Computed values

At the r²SCAN level, NiRh4CuGa2 [P4/mmm, No. 123] shows an unscreened Drude plasma energy of 4.82 eV, a minimum principal-axis bare plasma energy ħω_p,min of 4.73 eV, a lowest plasmon energy of 17.12 eV, a plasmonic quality factor −ε1/ε2 at 633 nm of 0.18, a solar energy absorption of an opaque layer of 39 % and a visible light transmittance of a 10 nm film of 21 %.
At the r²SCAN level, CeRh2P2 [P4/nmm, No. 129] shows a number of electrons in occupied 5d states per Ce atom of 2.4, a Ce 5d-band center vs. EF (occupied states) of -3.18 eV, a number of electrons in occupied 4f states per Ce atom of 1.1, a Ce 4f-band center vs. EF (occupied states) of -0.64 eV, a number of electrons in occupied 4d states per Rh atom of 8.2 and a Rh 4d-band center vs. EF (occupied states) of -3.49 eV.